Simulation summary

compound & space group & case & theory & remark & result \\
\hline
the Si adatom on Ni/Si-terminated MnP-type NiSi(010) & - & ideal cut & RPBE & not checked against measurements; its lowest form is Si on Ni's site plus Ni adatom; this ideal face wouldn't be stable in equilibrium & E_form^eff (T = 300 °C, vs. bulk crystal at exact stoichiometry) -0.13 eV \\
the Ti adatom on Al/Ti-terminated L10 TiAl(110) & - & ideal cut & PBEsol & not checked against measurements; its lowest form is Ti on Al's site plus Al adatom; uses lower magnetic states in which it wasn't relaxed & E_form^eff (T = 300 °C, vs. bulk crystal at exact stoichiometry) 1.59 eV \\
the Nb adatom on Al-terminated D022 Al3Nb(103) & - & ideal cut, lowest-energy termination & RPBE & not checked against measurements; its lowest form is Nb on Al's site plus Al adatom; uses lower magnetic states in which it wasn't relaxed; this ideal face wouldn't be stable in equilibrium & E_form^eff (T = 300 °C, vs. bulk crystal at exact stoichiometry) 1.13 eV \\
Si adatom on the Si/Zr-terminated (211) surface of CuAl2-type Zr2Si & - & bulk-terminated, minimum-surface-energy termination & PBEsol & not checked against measurements; this ideal face wouldn't be stable in equilibrium & E_form^eff (T = 300 °C, vs. bulk crystal at exact stoichiometry) 0.12 eV \\
Mo vacancy on Al-terminated C2/m Al8Mo3(100) & - & ideally cut slab, termination of lowest surface energy, bulk cell with β = 101° & RPBE & not checked against measurements; uses lower magnetic states in which it wasn't relaxed & E_form^eff (T = 300 °C, vs. bulk crystal at exact stoichiometry) 0.49 eV \\
Mo vacancy on Si-terminated A15 Mo3Si(210) & - & bulk-terminated, minimum-surface-energy termination & RPBE & not checked against measurements; this ideal face wouldn't be stable in equilibrium & E_form^eff (T = 300 °C, vs. bulk crystal at exact stoichiometry) -0.28 eV \\
Al vacancy on Al-terminated Cmmm Al2Ti(110) & - & no reconstruction, termination of lowest surface energy, lattice parameters a < b & PBEsol & not checked against measurements; this ideal face wouldn't be stable in equilibrium & E_form^eff (T = 300 °C, vs. bulk crystal at exact stoichiometry) 0.21 eV \\
the Cu adatom on Al/Cu-terminated C2/m CuAl(100) & - & ideal cut, lowest-energy termination, cell with β = 125° & r2SCAN & not checked against measurements; a lower form of the defect may exist; this ideal face wouldn't be stable in equilibrium & E_form^eff (T = 300 °C, vs. bulk crystal at exact stoichiometry) 0.85 eV \\
Al3Li & No. 221 & point defect V(Al) & r2SCAN & this method missed its lab check on diffusion in compounds; its lowest form is Li vacancy plus Li on Al's site & effective defect formation energy in the stoichiometric compound at 300 °C 0.90 eV \\
vacancy V_Al on Sc-terminated Al2Sc(100) (Strukturbericht C15) & - & bulk-terminated, minimum-surface-energy termination & RPBE & not checked against measurements; its lowest form is Sc vacancy plus Sc on Al's site; may include the magnetism of the slab's underside; uses lower magnetic states in which it wasn't relaxed; this ideal face wouldn't be stable in equilibrium & E_form^eff (T = 300 °C, vs. bulk crystal at exact stoichiometry) 0.40 eV \\
Al6Re & No. 63 & point defect V(Re) & PBEsol & the same calculation in r2SCAN missed its lab check on diffusion in compounds & effective defect formation energy in the stoichiometric compound at 300 °C 1.22 eV \\
TiSi2 & No. 70 & point defect V(Si), a < b < c & PBEsol & the same calculation in r2SCAN missed its lab check on diffusion in compounds & effective defect formation energy in the stoichiometric compound at 300 °C 2.73 eV \\
the Y vacancy on Al/Y-terminated D019 Al3Y(10-10) & - & ideal cut, lowest-energy termination & PBEsol & not checked against measurements & E_form^eff (T = 300 °C, vs. bulk crystal at exact stoichiometry) 0.83 eV \\
adatom of zirconium on the CrB-type ZrSi(001) surface terminated by both Si and Zr atoms & - & without surface reconstruction & PBEsol & not checked against measurements; its lowest form is Zr on Si's site plus Si adatom; this ideal face wouldn't be stable in equilibrium & E_form^eff (T = 300 °C, vs. bulk crystal at exact stoichiometry) 1.58 eV \\
the Al adatom on Al/Rh-terminated CsCl-type RhAl(110) & - & ideal cut & PBEsol & not checked against measurements & E_form^eff (T = 300 °C, vs. bulk crystal at exact stoichiometry) 0.82 eV \\
Ta(ads) on the CuAl2-type Ta2Si(211) surface (Si termination) & - & without surface reconstruction & RPBE & not checked against measurements; its lowest form is Ta on Si's site plus Si adatom; another, rearranged cut of this plane is lower; this ideal face wouldn't be stable in equilibrium & E_form^eff (T = 300 °C, vs. bulk crystal at exact stoichiometry) 0.94 eV \\
Ru2Si & No. 62 & point defect V(Si) & r2SCAN & this method missed its lab check on diffusion in compounds; its lowest form is Ru vacancy plus Ru on Si's site & effective defect formation energy in the stoichiometric compound at 300 °C 2.24 eV \\
Ti adatom on Al/Ti-terminated D022 Al3Ti(112) & - & without surface reconstruction & PBEsol & not checked against measurements; its lowest form is Ti on Al's site plus Al adatom; uses lower magnetic states in which it wasn't relaxed; this ideal face wouldn't be stable in equilibrium & E_form^eff (T = 300 °C, vs. bulk crystal at exact stoichiometry) 2.08 eV \\
Cu adatom on Al-terminated D513 Cu2Al3(0001) & - & without surface reconstruction & r2SCAN & not checked against measurements; another, rearranged cut of this plane is lower; this ideal face wouldn't be stable in equilibrium & E_form^eff (T = 300 °C, vs. bulk crystal at exact stoichiometry) 0.13 eV \\
Si vacancy on Si-terminated fluorite CoSi2(311) & - & bulk-terminated, minimum-surface-energy termination & PBEsol & not checked against measurements; this ideal face wouldn't be stable in equilibrium & E_form^eff (T = 300 °C, vs. bulk crystal at exact stoichiometry) 0.50 eV \\
Al3Ta & I4/mmm & Ta on Al's site paired with one Al vacancy, D022 structure & r2SCAN & this method missed its lab check on diffusion in compounds & effective defect formation energy in the stoichiometric compound at 300 °C 2.79 eV \\
the Al adatom on Al/Zr-terminated CrB-type ZrAl(001) & - & ideal cut & PBEsol & not checked against measurements; uses lower magnetic states in which it wasn't relaxed; this ideal face wouldn't be stable in equilibrium & E_form^eff (T = 300 °C, vs. bulk crystal at exact stoichiometry) -0.19 eV \\
RuSi & Pm-3m & Si vacancy & PBEsol & the same calculation in r2SCAN missed its lab check on diffusion in compounds & effective defect formation energy in the stoichiometric compound at 300 °C 0.84 eV \\
CoSi & No. 198 & point defect V(Co) & PBEsol & the same calculation in r2SCAN missed its lab check on diffusion in compounds & effective defect formation energy in the stoichiometric compound at 300 °C 1.35 eV \\